[DFT (r2SCAN)] RuAl (No. 221), Hᵢ center, CsCl-type, supercell with 108 lattice sites: highest principal value of the elastic dipole tensor = 4.7 eV